Simulation summary

| crystal | system | method | remark | Eth (thermochemical, 0 K) [eV] |
|---|---|---|---|---|
| electron attachment to an isolated C2H5 molecule with dissociation into neutral CH3 and the CH2⁻ anion | parent molecule: ethyl radical | B2GP-PLYP-D3(BJ)//ωB97X-D3(BJ) | not checked against measurements | 3.63 |
| the gas-phase dissociative electron attachment e⁻ + CF3NO → CF2NO⁻ + F | parent molecule: trifluoronitrosomethane | ωB97M-V//ωB97X-D3(BJ) | not checked against measurements | 2.26 |
| the gas-phase dissociative electron attachment e⁻ + SiF3(hfac) → SiF2(hfac) + F⁻ | hfac: hexafluoroacetylacetonato | PBE0-D3(BJ)//ωB97X-D3(BJ) | not checked against measurements | 0.99 |
| dissociative electron capture by gaseous SeO(OH) to give Se(OH)⁻ and atomic oxygen | - | r²SCAN-D4//ωB97X-D3(BJ) | not checked against measurements | 2.66 |
| gas-phase dissociative ionization e⁻ + MgCl(NHtBu) → Mg(NHtBu) + Cl⁺ + 2 e⁻ | - | PBE0-D3(BJ)//ωB97X-D3(BJ) | not checked against measurements | 17.72 |
| gas-phase dissociative ionization e⁻ + LaH(NHMe)2 → LaH(NHMe) + NHMe⁺ (rearranged) + 2 e⁻ | - | ωB97M-V//ωB97X-D3(BJ) | not checked against measurements | 9.79 |
| H-atom loss on electron ionization of gaseous H2NCH2CH2NH2 (products: NH2CHCH2NH2⁺ + H + 2 e⁻) | parent molecule: ethylenediamine | PBE0-D3(BJ)//ωB97X-D3(BJ) | - | 9.12 |
| reaction In(OH)(g) + e⁻ → In⁺(g) + OH⁻(g) + e⁻ | - | r²SCAN-D4//ωB97X-D3(BJ) | not checked against measurements | 8.26 |
| the gas-phase dissociative electron attachment e⁻ + Hf(tBu)Cl3 → Hf(tBu)Cl2 + Cl⁻ | - | B2GP-PLYP-D3(BJ)//ωB97X-D3(BJ) | not checked against measurements | 1.97 |
| gas-phase dissociative ionization e⁻ + Te(tBu)2 → Te(tBu) + tBu⁺ + 2 e⁻ | - | ωB97M-V//ωB97X-D3(BJ) | not checked against measurements | 8.51 |
| electron-impact fragmentation of VOBr2 gas into the cation VOBr⁺ and the atomic anion Br⁻ | - | r²SCAN-D4//ωB97X-D3(BJ) | not checked against measurements | 8.88 |
| the gas-phase ion-pair formation e⁻ + SeH(tBu) → SeH⁻ + tBu⁺ + e⁻ | - | r²SCAN-D4//ωB97X-D3(BJ) | not checked against measurements | 6.95 |